First-principles data

monoclinic NbTa₄Ti₅ (space group C2/m) by DFT-r2SCAN → shear elastic modulus 36.4 GPa, modulus of elasticity in tension 101 GPa, Poisson's ratio σ 0.38, ρ_calc 9.91 g cm⁻³, hydrostatic bulk modulus 141 GPa, universal elastic anisotropy index 0.31
monoclinic VMgCsO₄ (space group P2₁/m) by DFT-r2SCAN → volume 20.3 Å^3/atom
cubic Pt₂Gd (space group Fd-3m) by DFT-r2SCAN → Gd 5d partial density of states at the Fermi level per eV per Gd atom 0.50, Gd 4f partial density of states at the Fermi level per eV per Gd atom 0.043, Pt 5d partial density of states at the Fermi level per eV per Pt atom 0.24
Mg3(AsO4)2 (space group I-4) by DFT-r2SCAN → B_0 119 GPa
monoclinic C₇H₁₄CuN₄S₂ (space group P2₁) by r2SCAN+rVV10 → ΔE_f -0.09 eV atom⁻¹
rhombohedral Cu₂TeCl₆ (space group R-3) by r2SCAN+rVV10 → principal component of the electric field gradient at the chlorine site 14.8 ×10²¹ V/m², asymmetry parameter of the electric field gradient at Cl 0.71, Cl quadrupolar coupling magnitude 29.2 MHz, highest nuclear quadrupole resonance frequency of chlorine 15.8 MHz
orthorhombic dimagnesium plumbide (Mg₂Pb) (space group Pnma) by DFT-r2SCAN → 6s orbital population per Pb atom (occupied states) 1.8, Pb 6s-band center vs. E_F (occupied states) -9.14 eV, 6p orbital population per Pb atom (occupied states) 4.4, Pb 6p-band center vs. E_F (occupied states) -2.49 eV
C6H6ClN5 (space group P21) by r2SCAN+rVV10 → average Bader volume per C atom 9.8 Å³, average Bader volume per H atom 4.6 Å³, average Bader volume per N atom 13.6 Å³, average Bader volume per Cl atom 36.3 Å³
monoclinic ThMgRb₂Te₄ (space group P2/m) by r2SCAN+rVV10 → ΔE(VB1–VB2) 0.11 eV
RbCeMnSe3 (space group Cmcm) by r2SCAN+rVV10 shifted to the HSE06 gap → threshold energy for direct absorption of 1 per micrometer 2.98 eV, computed absorption threshold measured from the band-gap energy 0.06 eV, threshold energy for direct absorption of 10 per micrometer 4.62 eV, direct optical absorption coefficient α at λ = 589 nm 0.00 per μm, ideal PCE at 0.5 μm absorber thickness (direct transitions only) 3.4 %
RaCoF4 (space group P21) by r2SCAN+U → average cobalt spin moment with its induced spin polarisation included 3 Bohr magnetons
hexagonal Cu₄Ni₂Hf₃ (space group P-62m) by DFT-r2SCAN → reflection dip wavelength λ_dip 570 nm, reflectivity at the bottom of the spectral dip 47 %